Relaxed structures from a DFT study of Mn on B's site at the P core of the 30° Shockley partial in BP (F-43m)

They can include metastable forms and reference structures, such as a clean host or a free molecule. Learned potentials proposed many of the starting structures, and made any amorphous part.

The defect in the dipole's cell (B287MnP288, charge -2, net moment 4 μB), relaxed in r2SCAN:
576
Lattice="17.1489 -15.7539 0.7958 16.2748 15.7539 -0.6512 0 0 12.8304" pbc="T T T"
P 10.002 7.535 -0.259
B 11.875 8.188 -0.163
B 22.993 8.183 -0.183
B 13.796 2.93 -0.073
P 13.762 4.9 -0.118
P 19.334 4.908 -0.084
B 15.618 5.555 -0.089
B 21.171 5.569 -0.121
P 15.604 7.521 -0.096
P 21.154 7.521 -0.126
B 17.457 8.172 -0.086
P 17.463 10.136 -0.059
P 11.892 10.164 -0.138
B 13.766 10.806 -0.074
B 19.31 10.785 -0.07
P 17.544 2.287 -0.024
B 19.377 2.949 -0.044
P 19.328 12.749 -0.008
P 13.81 12.773 -0.006
B 15.68 13.429 0.025
P 10.26 -0.46 0.104
B 21.47 -2.279 0.207
B 10.37 -2.399 0.26
P 23.418 -5.545 0.354
B 8.577 -5.049 0.403
B 25.289 -4.862 0.444
P 8.568 -3.14 0.425
P 25.293 -2.859 0.405
P 6.714 -5.638 0.488
B 4.884 -2.351 0.613
B 27.21 -2.252 0.73
P 4.865 -0.348 0.781
B 3.103 0.335 0.832
P 32.942 -0.337 0.942
B 31.135 0.334 0.979
P 3.346 2.309 0.972
B 5.253 2.951 1.041
P 27.367 -0.283 1.093
P 5.3 4.922 1.103
B 27.601 3.022 1.235
B 7.182 5.562 1.243
P 27.622 4.962 1.265
B 9.068 8.213 1.312
P 9.129 2.211 1.38
P 25.769 2.396 1.416
P 10.954 4.889 1.402
B 23.935 5.605 1.38
P 23.926 7.543 1.39
B 10.988 2.913 1.456
B 22.142 2.967 1.505
P 16.558 4.903 1.524
P 22.106 4.925 1.469
B 12.818 5.555 1.468
B 18.403 5.558 1.52
P 12.81 7.527 1.457
P 18.385 7.518 1.513
B 14.674 8.178 1.503
B 20.229 8.17 1.49
P 14.686 10.146 1.532
P 20.228 10.124 1.514
B 14.858 0.316 1.649
B 20.407 0.334 1.637
P 14.756 2.281 1.557
P 20.317 2.297 1.561
B 16.601 2.94 1.564
B 16.546 10.798 1.555
P 16.582 12.764 1.618
B 18.432 13.424 1.62
P 13.03 -0.349 1.662
P 18.578 -0.329 1.663
P 24.077 -0.273 1.666
B 9.357 0.255 1.694
P 14.963 -13.436 1.76
B 16.818 -12.772 1.755
P 16.867 -10.809 1.809
B 18.727 -10.154 1.826
P 18.746 -8.187 1.846
B 15.039 -7.533 1.843
P 15.024 -5.573 1.829
B 16.869 -4.916 1.817
P 11.3 -3.013 1.847
P 16.826 -2.952 1.767
B 13.117 -2.316 1.772
B 18.668 -2.293 1.765
P 7.612 -0.574 1.809
B 13.189 -10.144 1.858
P 13.194 -8.191 1.875
B 20.608 -7.533 1.886
P 20.602 -5.563 1.867
B 11.332 -4.964 1.89
B 22.462 -4.897 1.924
P 22.431 -2.926 1.858
B 24.283 -2.23 1.919
P 24.349 -8.205 2.021
B 9.507 -7.584 1.974
P 9.502 -5.654 1.984
B 7.644 -2.485 2.036
B 25.763 0.537 1.989
P 26.232 -5.55 2.091
B 5.793 -4.988 2.118
P 5.797 -3.043 2.165
B 28.115 -4.921 2.25
P 28.153 -2.949 2.322
B 5.936 0.288 2.339
B 30.053 -2.314 2.402
P 2.218 -0.34 2.41
B 0.414 0.33 2.441
P 30.238 -0.335 2.571
B 28.462 0.336 2.644
P 6.199 2.251 2.636
P 28.513 2.33 2.783
B 8.13 2.856 2.904
P 8.128 4.864 2.88
B 26.701 5.616 2.893
P 10.003 7.536 2.949
B 24.84 3.116 2.983
P 24.841 5.017 2.98
B 10.003 5.545 2.972
B 11.875 8.188 3.046
B 23.003 8.179 3.023
P 11.964 2.269 3.107
P 23.057 2.336 3.114
B 13.812 2.939 3.138
P 13.768 4.904 3.091
P 19.34 4.909 3.123
B 15.622 5.559 3.118
B 21.178 5.57 3.085
P 15.608 7.524 3.111
P 21.16 7.524 3.081
B 17.462 8.178 3.121
P 17.471 10.142 3.147
P 11.891 10.166 3.072
B 13.765 10.807 3.138
B 19.322 10.796 3.135
B 23.092 0.357 3.215
P 17.547 2.288 3.181
B 19.383 2.948 3.162
P 13.807 12.775 3.209
P 19.354 12.761 3.192
B 15.678 13.429 3.241
P 10.293 -0.369 3.307
P 15.803 -0.334 3.27
P 21.307 -0.314 3.274
B 12.104 0.304 3.251
B 17.638 0.324 3.257
P 17.718 -13.44 3.35
B 14.073 -12.765 3.392
B 19.591 -12.775 3.377
P 14.104 -10.805 3.442
P 19.648 -10.811 3.433
B 15.952 -10.151 3.424
P 15.964 -8.188 3.442
B 17.816 -7.533 3.445
P 17.805 -5.569 3.43
B 14.093 -4.923 3.433
B 19.656 -4.912 3.45
P 14.051 -2.96 3.383
P 19.615 -2.948 3.394
B 10.363 -2.344 3.438
B 15.886 -2.299 3.358
B 21.459 -2.276 3.416
B 21.523 -10.165 3.49
P 21.544 -8.19 3.506
B 12.272 -7.544 3.493
P 12.258 -5.594 3.483
P 10.429 -8.201 3.562
B 23.415 -7.532 3.591
P 23.419 -5.545 3.561
B 8.58 -5.008 3.599
B 25.294 -4.868 3.648
P 8.564 -3.076 3.61
P 25.304 -2.871 3.606
P 6.726 -5.628 3.693
B 4.926 -2.34 3.809
B 27.232 -2.265 3.92
P 5.014 -0.351 3.949
B 25.797 0.532 3.877
B 3.196 0.322 3.999
P 27.473 -0.297 4.194
P 32.933 -0.337 4.181
B 31.115 0.333 4.22
P 3.369 2.3 4.17
B 5.274 2.937 4.241
P 5.309 4.913 4.304
B 27.614 3.028 4.413
B 7.191 5.55 4.442
P 25.793 2.39 4.481
P 27.626 4.965 4.464
B 9.068 8.214 4.52
P 9.14 2.231 4.6
P 10.962 4.898 4.611
B 23.935 5.614 4.615
P 23.926 7.556 4.619
B 10.999 2.926 4.668
B 22.138 2.972 4.723
P 16.562 4.907 4.731
P 22.106 4.931 4.686
B 12.825 5.56 4.675
B 18.407 5.563 4.726
P 12.815 7.531 4.664
P 18.39 7.524 4.72
B 14.679 8.181 4.71
B 20.235 8.179 4.696
P 14.694 10.148 4.738
P 20.239 10.135 4.72
P 24.18 -0.267 4.762
P 14.766 2.286 4.766
P 20.315 2.299 4.776
B 16.608 2.944 4.772
B 16.556 10.802 4.762
P 16.6 12.767 4.824
B 18.46 13.427 4.824
P 7.63 -0.526 4.888
P 13.037 -0.341 4.88
P 18.574 -0.328 4.882
B 9.356 0.285 4.871
B 14.866 0.321 4.859
B 20.394 0.334 4.863
P 14.959 -13.436 4.977
B 16.817 -12.773 4.97
P 16.866 -10.809 5.02
B 18.727 -10.153 5.036
B 15.04 -7.533 5.05
P 15.025 -5.573 5.036
B 16.869 -4.916 5.024
P 11.288 -2.978 5.044
P 16.826 -2.953 4.974
B 13.116 -2.307 4.98
B 18.667 -2.293 4.974
B 13.192 -10.144 5.062
P 13.197 -8.194 5.08
P 18.746 -8.186 5.055
B 20.609 -7.53 5.092
P 20.605 -5.558 5.073
B 11.326 -4.94 5.09
B 22.467 -4.889 5.127
P 22.441 -2.915 5.061
B 24.306 -2.223 5.109
P 24.352 -8.209 5.223
B 9.501 -7.556 5.188
P 9.492 -5.611 5.195
B 7.652 -2.41 5.224
P 26.229 -5.547 5.3
B 5.805 -4.971 5.323
P 5.824 -3.024 5.367
B 28.11 -4.916 5.462
P 28.143 -2.939 5.539
B 30.037 -2.308 5.616
P 2.299 -0.34 5.601
B 0.477 0.329 5.638
B 6.02 0.296 5.573
P 30.151 -0.324 5.805
P 6.216 2.258 5.848
B 28.309 0.36 5.88
P 28.467 2.337 5.995
B 8.136 2.877 6.115
P 8.132 4.878 6.087
B 26.707 5.605 6.096
B 24.902 2.964 6.181
P 24.874 4.936 6.181
B 10.007 5.554 6.179
P 10.007 7.541 6.155
B 23 8.207 6.232
P 11.97 2.278 6.317
P 23.082 2.317 6.315
B 13.819 2.944 6.347
P 13.773 4.909 6.3
P 19.339 4.915 6.331
B 15.627 5.564 6.326
B 21.176 5.579 6.293
P 15.612 7.528 6.319
P 21.162 7.536 6.289
B 11.879 8.191 6.251
B 17.466 8.182 6.329
P 11.895 10.166 6.276
B 13.769 10.808 6.341
B 19.33 10.801 6.344
B 23.226 0.361 6.397
P 17.55 2.291 6.389
B 19.382 2.953 6.37
P 17.477 10.146 6.356
P 13.816 12.775 6.409
P 19.37 12.767 6.402
B 15.688 13.431 6.439
P 10.265 -0.35 6.479
P 15.819 -0.332 6.471
P 21.378 -0.315 6.463
B 12.099 0.313 6.468
B 17.638 0.326 6.461
P 17.736 -13.44 6.553
B 14.051 -12.77 6.602
B 19.607 -12.78 6.577
P 19.654 -10.813 6.636
B 15.948 -10.152 6.632
P 15.963 -8.188 6.65
P 17.806 -5.567 6.637
B 14.094 -4.924 6.637
P 14.054 -2.961 6.587
P 19.62 -2.944 6.6
B 10.361 -2.323 6.646
B 15.889 -2.298 6.562
B 21.47 -2.277 6.621
P 14.096 -10.808 6.65
B 21.527 -10.166 6.691
P 21.546 -8.189 6.709
B 12.271 -7.547 6.692
B 17.816 -7.532 6.653
P 12.257 -5.595 6.678
B 19.659 -4.91 6.657
P 10.426 -8.201 6.765
B 23.414 -7.524 6.79
P 23.417 -5.54 6.764
B 8.568 -4.95 6.823
P 8.548 -2.995 6.832
P 25.292 -2.857 6.819
P 6.726 -5.603 6.905
B 25.289 -4.86 6.857
B 4.949 -2.336 7.023
B 27.208 -2.252 7.145
P 5.089 -0.356 7.176
B 3.252 0.321 7.22
P 32.958 -0.336 7.357
B 31.144 0.334 7.395
P 3.38 2.305 7.376
B 5.273 2.95 7.445
P 27.363 -0.282 7.509
P 5.309 4.926 7.508
B 27.599 3.023 7.649
B 7.183 5.59 7.633
P 27.621 4.964 7.678
B 9.069 8.222 7.723
P 9.132 2.257 7.802
P 25.768 2.396 7.83
P 10.964 4.906 7.818
B 23.936 5.613 7.794
P 23.927 7.555 7.804
B 11 2.935 7.871
B 22.143 2.97 7.92
P 16.565 4.91 7.939
P 22.108 4.93 7.884
B 12.827 5.566 7.883
B 18.409 5.566 7.935
P 12.816 7.536 7.872
P 18.392 7.526 7.929
B 14.679 8.185 7.918
B 20.237 8.182 7.906
P 20.241 10.14 7.932
P 14.692 10.152 7.945
B 9.345 0.302 8.043
P 14.773 2.289 7.973
P 20.319 2.299 7.976
B 16.612 2.947 7.98
B 16.554 10.804 7.968
P 16.597 12.77 8.029
B 18.456 13.428 8.028
P 13.09 -0.338 8.063
P 18.58 -0.328 8.077
P 24.075 -0.273 8.081
B 14.899 0.323 8.051
B 20.408 0.335 8.051
P 14.967 -13.435 8.175
B 16.823 -12.772 8.169
P 16.869 -10.809 8.224
B 18.73 -10.154 8.24
P 15.025 -5.573 8.242
B 16.87 -4.915 8.231
P 11.304 -3.004 8.233
P 16.827 -2.952 8.18
B 13.127 -2.309 8.184
B 18.669 -2.293 8.18
B 13.188 -10.143 8.272
P 13.194 -8.19 8.287
P 18.747 -8.187 8.261
B 15.039 -7.532 8.257
B 20.609 -7.533 8.299
P 20.603 -5.563 8.281
B 11.335 -4.955 8.283
B 22.462 -4.897 8.337
P 22.431 -2.925 8.273
B 24.283 -2.23 8.334
P 24.348 -8.189 8.42
B 9.5 -7.552 8.388
P 9.492 -5.604 8.397
B 25.761 0.537 8.404
P 26.233 -5.544 8.504
B 5.809 -4.963 8.539
B 7.659 -2.377 8.508
P 5.83 -3.012 8.595
B 28.117 -4.918 8.664
P 28.154 -2.947 8.736
B 30.054 -2.313 8.815
P 2.284 -0.338 8.8
B 0.457 0.33 8.838
B 6.006 0.314 8.83
P 7.768 -0.47 8.913
P 30.238 -0.334 8.981
B 28.462 0.337 9.055
P 6.201 2.288 9.06
P 28.513 2.331 9.196
B 8.108 2.976 9.277
P 8.115 4.931 9.263
B 26.701 5.618 9.301
B 24.84 3.117 9.396
P 24.841 5.018 9.393
B 10.004 5.568 9.382
P 10.007 7.55 9.362
B 23.005 8.184 9.439
P 10.473 -0.406 9.538
P 11.975 2.282 9.518
P 23.057 2.336 9.529
P 13.773 4.913 9.507
P 19.341 4.91 9.538
B 15.626 5.564 9.533
B 21.18 5.572 9.5
P 15.61 7.528 9.526
P 21.161 7.527 9.496
B 11.879 8.197 9.461
B 17.463 8.18 9.536
P 11.893 10.172 9.486
B 12.207 0.323 9.643
B 23.091 0.357 9.631
P 17.551 2.289 9.598
B 13.82 2.948 9.553
B 19.385 2.949 9.578
P 17.471 10.143 9.562
B 13.767 10.811 9.551
B 19.32 10.795 9.552
P 13.81 12.777 9.62
P 19.352 12.76 9.611
B 15.682 13.431 9.649
P 15.814 -0.334 9.685
P 21.306 -0.314 9.691
B 17.644 0.325 9.674
P 17.73 -13.439 9.758
B 14.073 -12.763 9.804
B 19.604 -12.78 9.782
P 19.653 -10.813 9.843
B 15.953 -10.15 9.837
P 17.805 -5.568 9.845
B 14.096 -4.923 9.845
P 14.055 -2.962 9.796
P 19.615 -2.948 9.81
B 10.397 -2.361 9.835
B 15.89 -2.299 9.772
B 21.459 -2.277 9.832
P 14.104 -10.803 9.855
B 21.527 -10.166 9.9
P 15.964 -8.187 9.856
P 21.546 -8.189 9.918
B 12.271 -7.54 9.902
B 17.817 -7.532 9.86
P 12.258 -5.588 9.887
B 19.657 -4.912 9.865
P 10.429 -8.197 9.967
B 23.416 -7.531 10.002
P 23.42 -5.545 9.975
B 8.577 -4.978 10.043
P 25.305 -2.871 10.02
P 6.726 -5.622 10.115
B 25.294 -4.867 10.063
P 8.563 -3.03 10.067
B 4.924 -2.343 10.234
B 27.233 -2.264 10.334
B 25.797 0.532 10.29
P 5.009 -0.356 10.385
B 3.201 0.324 10.426
P 27.473 -0.297 10.607
P 32.94 -0.336 10.578
B 31.12 0.333 10.622
P 3.366 2.306 10.586
B 5.262 2.954 10.659
P 5.305 4.924 10.722
B 27.615 3.028 10.825
P 9.073 2.403 10.917
P 25.793 2.39 10.894
P 27.626 4.965 10.874
B 7.185 5.562 10.856
B 9.068 8.216 10.936
Mn 8.956 0.136 11.027
P 10.965 4.91 11.021
B 23.935 5.609 11.029
P 23.926 7.548 11.031
B 10.983 2.943 11.063
B 22.138 2.969 11.138
P 16.559 4.904 11.146
P 22.105 4.927 11.101
B 12.825 5.57 11.089
B 18.403 5.558 11.141
P 12.816 7.536 11.079
P 18.383 7.516 11.135
B 14.678 8.183 11.125
B 20.225 8.165 11.112
P 20.22 10.115 11.138
P 24.179 -0.268 11.177
P 14.763 2.283 11.182
P 20.314 2.298 11.192
B 16.605 2.941 11.189
P 14.691 10.149 11.153
B 16.55 10.8 11.176
P 16.589 12.765 11.237
B 18.441 13.424 11.237
P 13.052 -0.348 11.294
P 18.571 -0.329 11.302
B 14.874 0.318 11.279
B 20.392 0.333 11.282
P 14.961 -13.435 11.387
B 16.819 -12.773 11.379
P 16.867 -10.809 11.432
B 18.729 -10.154 11.448
B 16.869 -4.916 11.439
P 16.826 -2.953 11.39
B 13.126 -2.314 11.395
B 18.667 -2.294 11.391
B 13.192 -10.141 11.475
P 13.196 -8.189 11.494
P 18.747 -8.186 11.468
B 15.04 -7.533 11.464
B 20.61 -7.532 11.507
P 15.025 -5.573 11.45
P 20.605 -5.56 11.488
B 11.332 -4.951 11.502
B 22.468 -4.893 11.544
P 11.302 -2.993 11.458
P 22.441 -2.917 11.477
B 24.306 -2.223 11.525
P 24.35 -8.204 11.641
B 9.506 -7.576 11.595
P 9.502 -5.641 11.603
P 26.23 -5.546 11.716
B 5.779 -5.003 11.743
P 5.774 -3.068 11.805
B 7.591 -2.469 11.754
B 28.11 -4.915 11.877
P 28.144 -2.938 11.953
B 30.038 -2.308 12.029
P 2.252 -0.34 12.009
B 0.448 0.331 12.042
B 5.794 0.3 12.064
P 30.153 -0.324 12.214
B 28.311 0.361 12.292
P 6.167 2.26 12.278
P 7.405 -0.629 12.367
P 28.467 2.338 12.408
B 8.106 2.878 12.52
P 8.114 4.876 12.515
B 26.71 5.597 12.509
B 24.902 2.961 12.596
P 24.875 4.932 12.596
B 9.998 5.544 12.595
P 11.936 2.257 12.717
P 23.082 2.315 12.73
B 23.226 0.36 12.813
P 15.805 -0.335 12.898
P 21.378 -0.317 12.879
B 12.071 0.283 12.864
B 17.629 0.323 12.885
P 17.727 -13.439 12.966
B 14.051 -12.77 13.015
B 19.597 -12.776 12.992
B 15.948 -10.152 13.046
P 14.054 -2.964 13.006
P 19.62 -2.945 13.016
B 15.886 -2.3 12.981
P 14.095 -10.807 13.064
P 19.651 -10.811 13.052
B 21.525 -10.164 13.111
P 15.962 -8.189 13.065
P 21.545 -8.189 13.128
B 12.271 -7.548 13.111
B 17.816 -7.533 13.068
P 12.258 -5.594 13.101
P 17.805 -5.568 13.052
B 14.094 -4.925 13.054
B 19.659 -4.911 13.072
P 10.43 -8.215 13.178
B 23.415 -7.532 13.214
